Within optPBE-vdW, CrV2Te4 (C2/m) (remark: doubtful: it includes the strain energy of another functional's geometry) is found to have a ΔH<sub>f</sub> of -0.2 eV atom⁻¹.
PtWS4 (R-3m) was studied in RPA@r²SCAN, where its ΔH<sub>f</sub> equals -0.5 eV atom⁻¹.